Compound, Symmetry, Method, Remark, Result
Al2SiS, I-42d, r2SCAN meta-GGA, -, lattice thermal conductivity along a at 300 K by the Boltzmann equation in r2SCAN 24.14 W/(m K); lattice thermal conductivity along b at 300 K by the Boltzmann equation in r2SCAN 24.14 W/(m K); lattice thermal conductivity along c at 300 K by the Boltzmann equation in r2SCAN 23.68 W/(m K); free path beyond which half of the heat is carried at 300 K by the Boltzmann equation in r2SCAN 109.3 nm; mean lattice thermal conductivity with one isotope of each element at 300 K by the Boltzmann equation in r2SCAN 24.16 W/(m K); share of the heat-carrying phonons' scattering that is by four-phonon collisions at 300 K by the Boltzmann equation in r2SCAN 7.8 %
NdBi2O4Cl, P4/mmm, r2SCAN meta-GGA, -, lattice thermal conductivity along a at 300 K by the Boltzmann equation in r2SCAN 8.00 W/(m K); lattice thermal conductivity along b at 300 K by the Boltzmann equation in r2SCAN 8.00 W/(m K); lattice thermal conductivity along c at 300 K by the Boltzmann equation in r2SCAN 1.10 W/(m K); free path beyond which half of the heat is carried at 300 K by the Boltzmann equation in r2SCAN 23.2 nm; mean lattice thermal conductivity with one isotope of each element at 300 K by the Boltzmann equation in r2SCAN 5.73 W/(m K); share of the heat-carrying phonons' scattering that is by four-phonon collisions in r2SCAN at 300 K 11.7 %
BaCaMgP2, Cmc21, r²SCAN+rVV10, -, lattice thermal conductivity along a at 300 K by the Boltzmann equation in r2SCAN 3.81 W/(m K); lattice thermal conductivity along b at 300 K by the Boltzmann equation in r2SCAN 2.15 W/(m K); lattice thermal conductivity along c at 300 K by the Boltzmann equation in r2SCAN 2.72 W/(m K); free path beyond which half of the heat is carried at 300 K by the Boltzmann equation in r2SCAN 35.0 nm; mean lattice thermal conductivity with one isotope of each element at 300 K by the Boltzmann equation in r2SCAN 2.93 W/(m K); share of the heat-carrying phonons' scattering that is by four-phonon collisions at 300 K by the Boltzmann equation in r2SCAN 6.3 %
CaSc2O4, Pnma, r2SCAN meta-GGA, -, lattice thermal conductivity along a at 300 K by the Boltzmann equation in r2SCAN 4.84 W/(m K); lattice thermal conductivity along b at 300 K by the Boltzmann equation in r2SCAN 11.49 W/(m K); lattice thermal conductivity along c at 300 K by the Boltzmann equation in r2SCAN 4.78 W/(m K); free path beyond which half of the heat is carried at 300 K by the Boltzmann equation in r2SCAN 20.1 nm; mean lattice thermal conductivity with one isotope of each element at 300 K by the Boltzmann equation in r2SCAN 7.07 W/(m K); share of the heat-carrying phonons' scattering that is by four-phonon collisions at 300 K by the Boltzmann equation in r2SCAN 8.9 %
Ce5Nb2O12, C2/m, r2SCAN meta-GGA, without scattering by electrons or spins, lattice thermal conductivity along a at 300 K by the Boltzmann equation in r2SCAN 5.69 W/(m K); lattice thermal conductivity along b at 300 K by the Boltzmann equation in r2SCAN 6.45 W/(m K); lattice thermal conductivity along c at 300 K by the Boltzmann equation in r2SCAN 4.96 W/(m K); mean lattice thermal conductivity with one isotope of each element at 300 K by the Boltzmann equation in r2SCAN 5.74 W/(m K); lattice thermal conductivity in its best direction at 300 K by the Boltzmann equation in r2SCAN 6.45 W/(m K)
MgCdO2, R-3m, r2SCAN meta-GGA, -, lattice thermal conductivity along a at 300 K by the Boltzmann equation in r2SCAN 9.04 W/(m K); lattice thermal conductivity along b at 300 K by the Boltzmann equation in r2SCAN 9.04 W/(m K); lattice thermal conductivity along c at 300 K by the Boltzmann equation in r2SCAN 8.10 W/(m K); free path beyond which half of the heat is carried at 300 K by the Boltzmann equation in r2SCAN 19.8 nm; mean lattice thermal conductivity with one isotope of each element at 300 K by the Boltzmann equation in r2SCAN 8.97 W/(m K); share of the heat-carrying phonons' scattering that is by four-phonon collisions at 300 K by the Boltzmann equation in r2SCAN 8.0 %
Mg2Al2S5, P-3m1, r²SCAN+rVV10, -, lattice thermal conductivity along a at 300 K by the Boltzmann equation in r2SCAN 15.38 W/(m K); lattice thermal conductivity along b at 300 K by the Boltzmann equation in r2SCAN 15.38 W/(m K); lattice thermal conductivity along c at 300 K by the Boltzmann equation in r2SCAN 1.46 W/(m K); free path beyond which half of the heat is carried at 300 K by the Boltzmann equation in r2SCAN 28.6 nm; mean lattice thermal conductivity with one isotope of each element at 300 K by the Boltzmann equation in r2SCAN 10.88 W/(m K); share of the heat-carrying phonons' scattering that is by four-phonon collisions at 300 K by the Boltzmann equation in r2SCAN 6.3 %
In4Se3S, P63mc, r²SCAN+rVV10, -, lattice thermal conductivity along a at 300 K by the Boltzmann equation in r2SCAN 11.09 W/(m K); lattice thermal conductivity along b at 300 K by the Boltzmann equation in r2SCAN 11.09 W/(m K); lattice thermal conductivity along c at 300 K by the Boltzmann equation in r2SCAN 0.85 W/(m K); free path beyond which half of the heat is carried at 300 K by the Boltzmann equation in r2SCAN 79.9 nm; mean lattice thermal conductivity with one isotope of each element at 300 K by the Boltzmann equation in r2SCAN 7.82 W/(m K); share of the heat-carrying phonons' scattering that is by four-phonon collisions at 300 K by the Boltzmann equation in r2SCAN 15.0 %